DFT results

r2SCAN+U predicts that La3BiMn8O20 in Pm has a hole mass along an axis tilted 3° from [101] of 15 m0 and an effective hole mass parallel to b of 36 m0.
r2SCAN shifted to the HSE06 gap+SOC gives rhombohedral SrBi$_{2}$ZrO$_{6}$ in R3, No. 146 a n$_{o}$(589 nm) of 2.41 and a refractive index for 589 nm light polarised parallel to the c-axis of 2.32.
DFT-r2SCAN gives monoclinic La$_{3}$Co$_{2}$Si$_{3}$ in P2$_{1}$/m, No. 11 (remark: metallic, and in good metals electrons carry most of the heat) a bulk modulus divided by modulus of rigidity of 1.83, a P-wave velocity V$_{P}$ of 4.03 km s⁻¹, a shear wave velocity of 2.27 km s⁻¹, a Debye-averaged speed of sound of 2.52 km s⁻¹, a Debye temperature of 271 K and a minimum phonon thermal conductivity of 0.62 W/(m K).
r2SCAN+U gives monoclinic K$_{2}$AgUCl$_{8}$ in P2/m, No. 10 a ΔE$_{hull}$ of 46 meV atom⁻¹ and a theoretical density of 2.88 g/cm3.
DFT-r2SCAN gives MgCoNi in Imma a number of electrons in occupied 3d states per Co atom of 7.8, an occupied Co 3d band centre relative to E$_{F}$ of -2.75 eV, a number of electrons in occupied 3d states per Ni atom of 8.9 and an occupied Ni 3d band centre relative to E$_{F}$ of -2.09 eV.
DFT-r2SCAN gives orthorhombic HfZr$_{2}$NiAg$_{2}$Al$_{3}$ in Amm2, No. 38 an average imaginary part of the interband relative permittivity (800–2500 nm) of 43.
DFT-r2SCAN predicts that Ag8Au2Sn in C2/m (remark: metallic, and in good metals electrons carry most of the heat) has a bulk modulus divided by modulus of rigidity of 4.18, a P-wave velocity V$_{P}$ of 3.44 km s⁻¹, a shear wave velocity of 1.47 km s⁻¹, a Debye-averaged speed of sound of 1.66 km s⁻¹, a Debye temperature of 189 K and a minimum phonon thermal conductivity of 0.52 W/(m K).
DFT-r2SCAN predicts that hexagonal Ta$_{2}$Cr$_{3}$Cu in P6$_{3}$/mmc, No. 194 has a density of electronic states at ε$_{F}$ of 0.92 per eV per atom.
DFT-r2SCAN predicts that tetragonal LaNiAuGe$_{2}$ in I$\bar{4}$m2, No. 119 has a density of electronic states at ε$_{F}$ of 0.43 per eV per atom.
DFT-r2SCAN predicts that orthorhombic CuCdPdO$_{4}$ in Imma, No. 74 has an effective mass of holes in the c direction of 3.3 m0, a hole effective mass along the a axis of 8.3 m0 and an effective hole mass parallel to b of 10 m0.
r2SCAN shifted to the HSE06 gap+SOC gives RbSnBr2Cl in I4/mcm a long-wavelength limit of the optical refractive index n$_{∞}$ of 2.25, an optical permittivity ε$_{opt}$ of 5.05, a real refractive index (589 nm) of 2.51, a long-wavelength birefringence of 0.085, a birefringence at a wavelength of 589 nm of 0.168 and a photon energy at which the direct absorption coefficient reaches 1 μm⁻¹ of 1.23 eV.
DFT-r2SCAN predicts that tetragonal Y$_{5}$SnGe$_{2}$ in I4/mcm, No. 140 has a μ_Sn of -0.06 Bohr magnetons.